{"compound": "AuO6ScSr2", "space_group": "Fm-3m, cubic", "system": "at the lattice parameters of Ba2ScAuO6", "method": "r2SCAN", "remark": "doubtful: two programs disagree under PBEsol", "static dielectric constant ε0": 51.1}
{"compound": "La3CuSnSe7", "space_group": "P63", "system": "+2.4% biaxial strain in the (0001) plane", "method": "PBEsol", "static dielectric constant ε0": 18.5}
{"compound": "ZnHfO3", "space_group": "R3c", "method": "r2SCAN+D3(BJ)-ATM", "static dielectric constant ε0": 26.7}
{"compound": "Mg3ZnS3Te", "space_group": "Pm", "method": "PBEsol", "static dielectric constant ε0": 8.2}
{"compound": "Cl6Na2RbY", "space_group": "R3, rhombohedral", "method": "PBEsol", "static dielectric constant ε0": 6.1}
{"compound": "Na2RbS6Sc3", "space_group": "Cm, monoclinic", "method": "PBEsol", "static dielectric constant ε0": 16.8}
{"compound": "Mg3Se3TeZn", "space_group": "Pm, monoclinic", "method": "PBEsol", "static dielectric constant ε0": 8.3}
{"compound": "NaP3", "space_group": "I4/mcm, tetragonal", "method": "r2SCAN", "remark": "doubtful", "static dielectric constant ε0": 18.9}
{"compound": "Br3Cl2Tl5", "space_group": "C2/m, monoclinic", "method": "PBEsol", "static dielectric constant ε0": 19.5}
{"compound": "Ag3C6CoN6", "space_group": "P-31m, trigonal", "method": "LDA", "remark": "doubtful: it relaxed to a cell whose proportions differ from the given one's by over 8%", "static dielectric constant ε0": 5.1}
{"compound": "CoCs2FS2", "space_group": "P-3m1, trigonal", "system": "uniaxial [0001] strain of +2.25%, laterally clamped", "method": "PBEsol", "remark": "doubtful", "static dielectric constant ε0": 14.3}
{"compound": "Al4As3P", "space_group": "R3m, rhombohedral", "method": "PBEsol", "static dielectric constant ε0": 11.3}
{"compound": "Mg4Sb5As3", "space_group": "P1", "method": "PBEsol", "remark": "doubtful", "static dielectric constant ε0": 12.5}
{"compound": "AlIn2LaO6", "space_group": "R-3, rhombohedral", "method": "r2SCAN", "static dielectric constant ε0": 13.6}
{"compound": "InGaSTe", "space_group": "Pm", "system": "-1% biaxial strain in the (001) plane", "method": "PBEsol", "remark": "doubtful", "static dielectric constant ε0": 22.7}
{"compound": "CdIn2S4", "space_group": "I-42m, tetragonal", "system": "shear strain of +3% between the [001] and [100] directions", "method": "PBEsol", "remark": "doubtful", "static dielectric constant ε0": 10.0, "observed": "unstrained CdIn2S4 (Fd-3m): static permittivity = 17"}
{"compound": "AsCl3FRb", "space_group": "P1, triclinic", "system": "under biaxial strain of -3% in the (001) plane", "method": "PBEsol", "static dielectric constant ε0": 8.4}
{"compound": "KInS", "space_group": "P21/m", "system": "+3% biaxial strain in the (001) plane, other dimensions held", "method": "PBEsol", "static dielectric constant ε0": 15.5}
{"compound": "BaLaNO", "space_group": "R3m", "method": "PBEsol+D4", "remark": "doubtful", "static dielectric constant ε0": 80.4}
{"compound": "La2MgO6Ti", "space_group": "R-3, rhombohedral", "method": "PBEsol", "static dielectric constant ε0": 56.6, "observed": "La2MgO6Ti (complex perovskite, P21/c): static permittivity = 27.6 (at microwave frequency)"}
{"compound": "CdCsNaS2", "space_group": "I-4m2, tetragonal", "method": "PBEsol", "static dielectric constant ε0": 12.0}
{"compound": "CaF4Rb2", "space_group": "I4/mmm, tetragonal", "method": "PBEsol", "static dielectric constant ε0": 18.2}
{"compound": "RbCsAg3AuP2", "space_group": "Cm", "method": "PBEsol", "remark": "doubtful", "static dielectric constant ε0": 14.2}
{"compound": "Al2BGaN4", "space_group": "I-4, tetragonal", "method": "SOGGA", "static dielectric constant ε0": 9.6}
{"compound": "Cs3SeO4H", "space_group": "P-43m", "method": "LDA", "static dielectric constant ε0": 6.5}
{"compound": "As4Ca4HgZn3", "space_group": "P1, triclinic", "method": "PBEsol", "remark": "doubtful", "static dielectric constant ε0": 21.3}
{"compound": "KLiO2Zn", "space_group": "P3m1, trigonal", "method": "PBEsol", "static dielectric constant ε0": 9.6}
{"compound": "Br2PSbSr4", "space_group": "I-4m2, tetragonal", "system": "under 1 GPa", "method": "PBEsol", "remark": "doubtful", "static dielectric constant ε0": 14.2}
{"compound": "Rb2GaH5", "space_group": "I4mm", "system": "on the lattice of Rb2AuH5", "method": "PBEsol", "remark": "doubtful", "static dielectric constant ε0": 7.8}
{"compound": "wolframite-type GaTaO4", "space_group": "P2/c", "system": "-1% uniaxial strain along [100]", "method": "PBEsol", "static dielectric constant ε0": 22.5}
{"compound": "MoO4Sr", "space_group": "C2/c, monoclinic", "system": "at the lattice parameters of HgMoO4", "method": "r2SCAN+D3(BJ)-ATM", "static dielectric constant ε0": 17.8, "observed": "unstrained MoO4Sr (I41/a): static permittivity = 9.49 (ceramic, microwave frequency)"}
{"compound": "Be2Cd3Te6Zn", "space_group": "P1, triclinic", "method": "PBEsol", "static dielectric constant ε0": 11.1}